Relaxed structures from a DFT study of a free-standing 1.58 nm thick (010) film of TiSi2 (Cmcm); 11 atomic layers, both faces Si-terminated and cut 1.99 Å above the next Ti layer

They can include metastable forms, forms that only their symmetry keeps from distorting, and reference structures, such as a clean host or a free molecule. Many lattices were held, and may come from another functional.

A film (10 Si and 4 Ti atoms), relaxed in PBEsol:
14
Lattice="3.5282 0 0 0 3.5661 0 0 0 28.5" pbc="T T F"
Si 1.764 0.892 7.527
Si 0 2.675 7.459
Ti 1.764 2.675 9.582
Si 0 0.892 9.999
Si 0 2.675 11.668
Ti 1.764 0.892 12.28
Si 1.764 2.675 14.243
Si 0 0.892 14.257
Ti 0 2.675 16.22
Si 1.764 0.892 16.832
Si 1.764 2.675 18.501
Ti 0 0.892 18.918
Si 1.764 0.892 21.041
Si 0 2.675 20.973

A film (10 Si and 4 Ti atoms), relaxed in r2SCAN:
14
Lattice="3.5282 0 0 0 3.5661 0 0 0 28.5" pbc="T T F"
Si 1.764 0.892 7.447
Si 0 2.675 7.376
Ti 1.764 2.675 9.52
Si 0 0.892 9.981
Si 0 2.675 11.618
Ti 1.764 0.892 12.267
Si 1.764 2.675 14.244
Si 0 0.892 14.256
Ti 0 2.675 16.233
Si 1.764 0.892 16.882
Si 1.764 2.675 18.519
Ti 0 0.892 18.98
Si 1.764 0.892 21.124
Si 0 2.675 21.053
